Calculated properties

Task: estimate the r2SCAN result for a Zn atom (bonded to 4 O; 3.45 Å from the defect) at an O vacancy (charge +2; the missing O was bonded to 1 In, 1 Ga and 1 Zn; nearest metals Ga at 2.1 Å, Zn at 2.1 Å, In at 2.5 Å, Ga at 3.0 Å and Zn at 3.4 Å) in non-crystalline InGaZnO4 (remark: not checked against measurements; a learned potential made the glass; without the cell's charged background, about 0.2 eV higher per unit of positive charge; with the core hole its sign may differ).
Answer: initial-state Zn 1s binding-energy shift (relative to its element's mean in the defect-free film) -0.43 eV and initial-state Zn 1s binding-energy shift (relative to the same atom without the defect) 0.09 eV